At the HSE06 on r2SCAN geometries level, a Zn atom (bonded to 5 O at 2.00 to 2.24 Å) in In-Ga-Zn oxide (amorphous, 5:1:6 metal atomic ratio) (defect-free, quenched sample 4) (remark: such values missed their lab check; a learned potential made the glass) shows a zinc-67 quadrupolar coupling C_Q of 17.9 MHz.